Formula  System  Theory  Remark  Result
SiMe3(OH) adsorbed on Si0.5Ge0.5(100)-(2×1), with one H on each dimer atom  coverage 0.82 per nm², intact  ωB97M-V//r²SCAN+rVV10  not checked against measurements; one random arrangement of the alloy  adsorption energy (negative if bound) -0.46 eV
antiparallel bilayer of MoSe2 with its upper layer shifted 5/6 of the cell's long diagonal from AbA AcA stacking  sites lettered from the bottom, anions in capitals, AbA BaB is at 1/3  r²SCAN+rVV10  not checked against measurements  energy relative to AbA BaB stacking 50.64 meV per unit cell; interlayer spacing between the facing atomic planes 3.617 Å
amorphous Ga2O3  Ga atom (bonded to 5 O; 3.81 Å from the defect) at interstitial H (charge -1; as H on metal; nearest metals Ga at 1.5 Å, Ga at 2.9 Å, Ga at 2.9 Å, Ga at 3.0 Å and Ga at 3.3 Å)  HSE06 on r²SCAN geometries  such values missed their lab check; a learned potential made the glass; usually not the lowest form at this charge; the sign means little, as η is near 1  quadrupole coupling C_Q of ⁷¹Ga 23.3 MHz
amorphous SiO₂ with 4.1 OH/nm²  reaction O-H* + HfCpCl3 → O-Hf(C5H5)Cl2* + HCl (HfCpCl3 = trichloro(cyclopentadienyl)hafnium) at a full inhibitor layer of acetic acid (bound by AcOH + OH* → C2H3O2* + H2O; 3.4 per nm²), less one molecule per cell,, 1.45 nm² cell  r²SCAN+rVV10  one patch of a glass that a learned potential made; the slab has a lower form  reacting H-Cl distance at the transition state 1.30 Å; reacting Hf-O distance at the transition state 2.03 Å; reacting O-H distance at the transition state 2.13 Å; reacting Hf-Cl distance at the transition state 3.06 Å